{"formula": "α-quartz SiO2", "sg": "P3221", "case": "Fe on Si's site, charge -2, spin 2, about C2 symmetry, nucleus: Si with 4 O at 1.55 to 1.65 Å, 3.14 Å from the atom with the most spin, mean of 2 alike", "xc": "DD-PBE0 on HSE06 geometries", "remark": "the isotropic part lacks core polarization", "isotropic ²⁹Si hyperfine coupling a [MHz]": -2.47, "axial ²⁹Si hyperfine coupling b (A∥ = a + 2b) [MHz]": -0.46}
{"formula": "V", "sg": "Im-3m", "case": "C in an interstitial position (C_i), most stable site, C next to 6 V, C taken from diamond", "xc": "r2SCAN meta-GGA", "remark": "this method missed its lab check on heats of solution; run without spin, though r2SCAN would give the crystal moments", "solution energy (without zero-point energy) [eV]": -1.25}
{"formula": "t-ZrO2:Ba (P42/nmc) with 3.12% Ba on the cation sublattice and 1.56% charge-compensating V_O on the O sublattice", "case": "clamped to the polar phase's (001) plane at 0% biaxial strain, in its own lowest orientation, one quasi-random Zr31BaO63 cell", "xc": "r²SCAN+rVV10", "remark": "this method missed its lab check; linear only in small fields", "mean static permittivity (at fixed strain)": 54.3, "static permittivity normal to the film (at fixed strain, with its fourfold axis in the film's plane)": 66.5, "lowest principal static permittivity (at fixed strain)": 20.9, "middle principal static permittivity (at fixed strain)": 66.4, "highest principal static permittivity (at fixed strain)": 75.7}
{"formula": "wurtzite Al0.67Sc0.33N(0001) thin-film capacitor with its top and bottom Pt(111) electrodes shorted together", "case": "8 cation planes thick, ordered alloy with zigzag chains of the rarer cation, fcc Pt strained to fit the film, abrupt single-domain model, with 1/3 N removed and 1/3 O added for each outermost cation at its top interface, polarized toward the top interface, planes counted from the interface that the polarization points away from", "xc": "r²SCAN+rVV10", "remark": "not checked against measurements", "density of states at the Fermi level in cation plane 7 [per eV per cation]": 0.0028, "density of states at the Fermi level in cation plane 8 [per eV per cation]": 0.022}
{"formula": "LaOs4As12", "sg": "Im-3", "case": "r2SCAN structure", "xc": "r2SCAN meta-GGA", "mean Fermi velocity [×10⁵ m/s]": 2.76}
{"formula": "amorphous 1:1:2 indium-gallium-zinc oxide", "case": "O atom (neighbours Ga at 1.88 Å (which has 5 O), Zn at 1.92 Å (4 O), In at 2.10 Å (5 O)), defect-free, quenched sample 1, 1 eV broadening, energy scale calibrated to ZnO's measured peak", "xc": "r²SCAN with half a core hole", "remark": "such values missed their lab check; a learned potential made the glass", "onset of the O K-edge absorption (where the cross-section reaches 0.25 Mb) [eV]": 531.54, "centroid of the O K-edge absorption (over 528 to 548 eV) [eV]": 539.16, "peak energy of the O K-edge absorption (1st of 5 peaks) [eV]": 533.8, "peak energy of the O K-edge absorption (2nd of 5 peaks) [eV]": 537.7, "peak energy of the O K-edge absorption (3rd of 5 peaks) [eV]": 539.8, "peak energy of the O K-edge absorption (4th of 5 peaks) [eV]": 541.4}
{"formula": "N(CH3)2* + O* -> CH3NCH2* + OH* on Mo (110)", "xc": "harmonic transition-state theory on RPBE//rev-vdW-DF2", "remark": "a lower path, on which other bonds change too, may exist", "log10 of the forward rate constant in s⁻¹ (200 °C, per site at unit coverages)": -1.6, "log10 of the forward rate constant in s⁻¹ (300 °C, per site at unit coverages)": 0.8, "log10 of the forward rate constant in s⁻¹ (400 °C, per site at unit coverages)": 2.6, "log10 of the backward rate constant in s⁻¹ (300 °C, per site at unit coverages)": 4.5}
{"formula": "gaseous GeH2(GeH3)", "case": "name: (germyl)dihydridogermanium", "xc": "PBE0-D3(BJ)//ωB97X-D3(BJ)", "remark": "not checked against measurements", "vertical ionization energy [eV]": 8.19, "adiabatic ionization energy [eV]": 7.46, "vertical electron affinity [eV]": 1.20, "adiabatic electron affinity [eV]": 2.03, "anion vertical detachment energy [eV]": 2.67}